We ran SevenNet-0 (machine-learned potential) on EuLi2Ag3 (Cmmm, #65) and found that its shear modulus (Hill average) is 16.44 GPa, its Young's modulus (Hill average) is 43.80 GPa, its Poisson's ratio (Hill average) is 0.332, its longitudinal speed of sound in a polycrystal is 3.192 km/s, its transverse speed of sound in a polycrystal is 1.600 km/s and its elastic Debye temperature is 193.4 K.